DFT results

| Compound | Space group | System | Method | Remark | me* [m0] |
|---|---|---|---|---|---|
| HgGaTeI | P3m1 | - | r2SCAN+D3(BJ) | doubtful | 0.14 |
| tetragonal CsAuH₃ | I4/mmm, #139 | - | GGA-PBEsol | - | 0.34 |
| orthorhombic Ag₃PTe₄ | Pmn2₁, #31 | - | HSE03 | - | 0.10 |
| Li2HCl | R-3m | - | GGA-PBEsol | - | 0.45 |
| orthorhombic FeGeOSe | Pca2₁, #29 | - | r2SCAN+rVV10 | not the ground state | 0.88 |
| rhombohedral In₂ZrI₆ | R3̄, #148 | - | r2SCAN+rVV10 | - | 1.47 |
| trigonal Ba₃SrTaNbO₉ | P3m1, #156 | - | r²SCAN | doubtful: the result may have an error that comes from the set-up or the analysis | 0.93 |
| orthorhombic ordered BaSe₀.₂₅S₀.₂₅Te₀.₅ | Pmm2, #25 | - | GGA-PBEsol | doubtful | 0.39 |
| tetragonal In₂AlPAs₂ | I4̄m2, #119 | - | r²SCAN | - | 0.08 |
| Y2O2BrI | P4mm | sheet, 1 layer | MS0 | - | 3.20 |
| rhombohedral RbSbTe₂ | R3m, #160 | - | HSE | - | 0.16 |
| monoclinic MgTl₂SiTe₂Se₂ | C2, #5 | - | AM05 | - | 0.29 |
| MgAs2O6 | P-31m | - | r²SCAN | - | 0.38 |
| tetragonal TlHBr₂ | I4/mcm, #140 | - | HSE | - | 0.32 |
| monoclinic ZnCd₅S₅Se | P2, #3 | - | GGA-PBEsol | - | 0.11 |
| rhombohedral CuSiAsS | R3m, #160 | - | LDA | doubtful: the gap is so narrow that the bands may be inverted | 0.23 |
| SiSe2 | P-4m2 | - | LDA | doubtful: differences from other cells or methods may come from unequal k-meshes, smearings or other settings | 0.20 |
| PbGeSn2Se3Te | Amm2 | - | LDA | - | 0.22 |
| tetragonal Cu₂CdSiS₄ | I4̄2m, #121 | - | r²SCAN | - | 0.21 |
| rhombohedral Sr₃In₃SnGe₂H₃ | R3, #146 | - | GGA-PBEsol | - | 0.24 |
| monoclinic AgNCO | P2₁/m, #11 | 2D sheet, layer count 2 | rVV10 | - | 1.35 |
| orthorhombic sodium cyanide | Pnma, #62 | - | v2-sregTM | - | 1.85 |
| KCdFBr2 | P21/m | - | PBEsol+D3 | - | 0.41 |
| orthorhombic AlB₇Sb₈ | Imm2, #44 | - | TASK | - | 0.22 |
| triclinic KAsH | P1, #1 | - | r²SCAN | - | 0.43 |
| monoclinic Ba₄Zn₂PNAs₂ | Pm, #6 | - | GGA-PBEsol | - | 0.31 |
| AgZnCdAlS4 | I-4 | - | LDA | - | 0.17 |
| tetragonal ordered Mg₀.₂Cd₀.₈S | I4̄m2, #119 | - | rSCAN | - | 0.19 |
| lanarkite (Pb₂SO₅) | - | - | r2SCAN+rVV10 | - | 0.59 |
| monoclinic Hf₂Pt₃S₇Se₃ | Cm, #8 | - | r2SCAN+rVV10 | doubtful | 0.83 |
| Sr2SbAsO6 | C2/m | - | PBEsol+D3 | doubtful | 0.32 |
| trigonal YTlGeBr₆ | P312, #149 | - | GGA-PBEsol | - | 0.89 |